Computed values

DFT-PBEsol run on (100)-oriented VFrTe2 surface [C2/c, monoclinic], 11.3 Å thick layer finished: surface formation energy = 0.18 J/m²
HISS run on (001)-oriented Mg4Sr surface [I4/m, tetragonal], 10.6 Å thick layer (remark: doubtful: it includes the strain energy of another functional's geometry) finished: surface formation energy = 0.58 J/m²